DFT results

formula; system; theory; remark; ⁶⁷Zn NMR quadrupolar coupling parameter C_Q [MHz]
amorphous indium gallium zinc oxide with an atomic ratio of In:Ga:Zn = 1:3:6; "Zn atom (bonded to 4 O; 3.59 Å from the defect) at an O vacancy (charge 0; the missing O was bonded to 1 In, 2 Ga and 1 Zn; nearest metals Ga at 1.6 Å, Ga at 1.7 Å, Zn at 1.8 Å, In at 2.8 Å and Ga at 3.2 Å)"; HSE06 on r²SCAN geometries; "such values missed their lab check; a learned potential made the glass"; 49.5